Computed values

Task: estimate the r²SCAN result for the point defect Ru_Al in wurtzite AlN (defect charge -2, spin magnetic moment 3 μ_B).
Answer: off-center displacement of Ru 0.29 Å